First-principles data

Within DFT-PBE, a neutral Ru antisite on the Cu site (RuCu) in RuCuAl₂ [P4/mmm, no. 123] (32 atoms per supercell) is found to have a mean density of states in a window of roughly ±0.4 eV centred on E_F of 0.288 states/eV per atom. A Ru-on-Ti substitution (RuTi) in Hf₃ZrTi₂N₆ [P1̄, no. 2] (1 in every 4 substituted) was studied in DFT-r2SCAN, where its mean density of states in a window of roughly ±0.4 eV centred on E_F equals 0.333 states/eV per atom.